* the gas-phase dissociative ionization e⁻ + Fe(C4H6)(CO)2 → Fe(C4H6)(CO)⁺ + CO + 2 e⁻, ligand: butadiene: r2SCAN-D4//ωB97X-D3(BJ) (remark: not checked against measurements; a ground state's spin is unsure) thermodynamic threshold (T = 0 K) 8.48 eV